First-principles data

Formula	Symmetry	System	Functional	Mean density of states in a window of roughly ±0.2 eV centred on E_F [states/eV per atom]	Mean Fermi velocity ⟨v_F⟩ [10⁵ m/s]
TiNi2Ga	P4/mmm, tetragonal	fixed TiNi2Al cell	BEEF-vdW	0.842	2.951